Computed values

Calculations on Ti on Al's site at the threading edge (a-type) dislocation in AlN (space group P63mc) (Burgers vector 1/3⟨11-20⟩, line along [0001], glide plane (1-100), core structure: 4 ring, one defect per 10.0 Å of line) with DFT (r2SCAN) (remark: not checked against measurements) yield a charge transition level ε(+1/0) at the dislocation core, relative to the bulk VBM of 2.25 eV, a bulk defect level (+1/0) above E_v of 3.23 eV and a bulk defect level (0/-1) above E_v of 4.37 eV. With DFT-PBEsol, we obtain for diffusion of B along the (112̄4)[11̄00] symmetric tilt GB in hcp Ru (remark: the same calculation in r2SCAN missed its lab check) an E_m(B_i) along [11̄00] of 2.75 eV and an E_m(B_i) along [224̄3̄] of 2.21 eV. Calculations on the reaction Zn* + F* + Hhfac(g) → Zn(hfac)* + HF(g) at a top Zn atom (originally bonded to 5 F) on ZnF2(101) (1.32 nm² cell) with RPBE//r2SCAN+rVV10 (remark: not checked against measurements) yield an energy change on ligand uptake of 0.48 eV. Calculations on the gas-phase reaction Si(CH₃)₂(OCH₃)₂ + CH₃OH → Si(CH₃)(OCH₃)₃ + CH₄ with transition-state theory with Eckart tunneling on CCSD(T)//ωB97X-D3(BJ) (remark: the same calculation in ωB97M-V missed its lab check on rates) yield a log10 rate constant (cm3 molecule-1 s-1, 100 °C, high-P limit) of -38.8, a log10 rate constant (cm3 molecule-1 s-1, 200 °C, high-P limit) of -33.9, a log10 rate constant (cm3 molecule-1 s-1, 300 °C, high-P limit) of -30.6 and a log10 rate constant (cm3 molecule-1 s-1, 400 °C, high-P limit) of -28.2. With rev-vdW-DF2, we obtain for the band of the skeletal bend at CH bonded to two C and Hf (the lower in wavenumber of 2 such; 4 modes per cell) at the reacting site after the step O-H* + HfCp2Me2 → O-Hf(C5H5)2Me* + CH4 on alpha-cristobalite SiO₂ (101) surface carrying 4.9 × 10¹⁴ single silanols/cm² (in-plane cell area of 1.6 nm²) (remark: not checked against measurements; the product may have lower forms) an infrared intensity I_⊥ (per cell, field perpendicular to the surface plane) of 0.8 km/mol. Calculations on the complex formed by a H interstitial defect and a substitutional N impurity at the O site in HfO₂ (space group Pca2₁, no. 29) (charge +2, at a 3-fold site of O, C1 symmetry, local vibrational mode: the 2nd highest of 4, a bend or wag of H across its bond to N) with HSE06 at r2SCAN's lattice yield a mode frequency (harmonic) of 1404 cm-1. Calculations on Ge on Si's site next to Pt on Si's site in diamond cubic Si (space group Fd-3m) (net spin 0 μB at charge +2 and 1 μB at charge +1) with DD-r2SCAN (remark: the pair isn't bound at some charges; the carrier changes its orbital on the way; such barriers missed their lab check, and real ones can be far lower) yield a Marcus barrier height for electron trapping at the defect with charge +2 of 2.09 eV, a classical thermal barrier for hole capture from the 1D configuration-coordinate model, starting charge state +1 of 0.00 eV and a hole capture barrier from Marcus theory (initial charge state +1) of 0.00 eV. With transition-state theory with Eckart tunneling on r2SCAN-D4//ωB97X-D3(BJ), we obtain for the gas-phase abstraction Ti(CH3CH(CH3)O)4 + CH3 → Ti(CH3CH(CH2)O)(CH3CH(CH3)O)3 + CH4 (remark: not checked against measurements) a log10 rate constant (cm3 molecule-1 s-1, 100 °C, high-P limit) of -18.2, a log10 rate constant (cm3 molecule-1 s-1, 200 °C, high-P limit) of -17.4, a log10 rate constant (cm3 molecule-1 s-1, 300 °C, high-P limit) of -16.8 and a log10 rate constant (cm3 molecule-1 s-1, 400 °C, high-P limit) of -16.3.